Computed values

PBEsol predicts that a neutral Zn-on-Mg antisite (site 1 of 3) in Mg7Zn [P-6m2] (48-atom cell) (remark: doubtful) has a density of states within about 0.4 eV of the Fermi level of 0.337 states/eV per atom. r2SCAN predicts that Rh3PtAl4 [Pmmm] has a density of states within about 0.4 eV of the Fermi level of 0.290 states/eV per atom.